Computed values

Crystal  Space group  System  Theory  Result
trigonal Ru1 Te2 Zr6  P31m  Br_Te defect, 1 of 6 replaced  r2SCAN+D3(BJ)-ATM  N(E) within ~0.4 eV of EF 0.735 states/eV per atom
monoclinic In2 Te1  C2/m  -  PBEsol  N(E) within ~0.2 eV of EF 0.241 states/eV per atom